At the rVV10 level, HfTaSnSe$_{6}$ (space group Cm, monoclinic) shows a formation energy per atom of -0.75 eV atom⁻¹.
At the HSE06 level, the (100) surface of Mg2PtPd3 (space group Cmmm) (6.0 Å film) shows a calculated bandgap energy of 0.00 eV.
According to TM, the (11-20) surface of Cs2K2HgSb2 (space group R-3m) (9.1 Å film) has an ionization potential (IP) of 2.79 eV.
At the HSE06 level, a (11-20)-oriented Hf$_{4}$AuC$_{2}$P surface (space group P-6m2, hexagonal) (film thickness 6.6 Å) (remark: doubtful: it includes the strain energy of another functional's geometry) shows a surface energy of 2.28 J m⁻².